r2SCAN+rVV10 on rescaled PBEsol geometries gives the (331) surface of Co (Fm-3m) (miscut from (111), without reconstruction) (remark: not checked against measurements) a workfunction of 4.6 eV. In experiments on Co (fcc, Fm-3m), the work function is 5 eV.